Computed values

formula, space group, case, functional, remark, result
InGa2Al3Sb6, Cm, "Hg substituting for Ga (site 2 of 2), 1 in 6", HSE, doubtful: it includes the strain energy of another functional's geometry, ΔE_sub 1.2 eV
YTi6Sn4, R-3m, -, HSE03, -, DOS within ~0.4 eV of E_F 0.931 states/eV per atom